DFT results

BiCs$_4$Sb$_3$ (space group No. 4), temperature: 300; Boltzmann equation in PET-MAD, on a structure that the potential relaxed and DFT didn't; off-diagonal fraction κ$_{OD}$/κ$_L$ at 300 K (phonon Boltzmann transport, MLFF): 33.74 %; relative contribution of four-phonon processes to the scattering of heat-carrying modes at 300 K, from the Boltzmann transport equation with a machine-learned potential: 20.7 %; MLIP-BTE mean free path Λ$_{50}$ at 50% thermal conductivity accumulation at 300 K: 4.7 nm; lattice contribution to the a-axis thermal conductivity at 300 K (MLFF + BTE): 0.29 W/m-K; bb component of the lattice thermal conductivity tensor at 300 K (BTE with MLIP force constants): 0.18 W/m-K; lattice thermal conductivity along [001] at 300 K obtained by solving the BTE with MLIP force constants: 0.14 W/m-K
Hf$_2$CH$_2$ (space group No. 164), (0001) slab; DFT-r2SCAN; work function: 3.49 eV